Computed values

At the r²SCAN+rVV10 level, a surface N atom (bonded to 2 Si, and to Al of the adsorbate; 1.4 Å below the adsorbate-free surface's top heavy atom) beside the adsorbed product of the step N-H* + AlMe2(OiPr) → N-AlMe(OiPr)* + CH4 on (0001) surface of β-Si3N4 with NH2 and NH coverages of 6.0 and 6.0 nm⁻² (adsorbed at an areal density of 0.67/nm²) (remark: the product may have lower forms) shows a N-Si bond distance of 1.70 Å and a nitrogen–aluminum bond distance to the adsorbate of 1.88 Å.
According to PBEsol at r²SCAN's lattice, N_{O} in hafnon (hafnium(IV) silicate) (charge state -1, Cs symmetry) has a N–Si bond length at the defect of 1.651 Å.
According to DFT (r2SCAN), N on O's site next to Sn on Si's site in alpha-quartz SiO2 (P3221) (charge 0, C1 symmetry) has a N–Si bond length at the defect of 1.717 Å and a net integrated spin magnetization of 1 μ_B.
At the HSE06 at r²SCAN's lattice level, Ge on Si's site next to interstitial N in diamond cubic Si (Fd-3m) (charge +1, Cs symmetry) shows a shortest N–Si bond length at the defect (64-site supercell, single k-point) of 1.692 Å.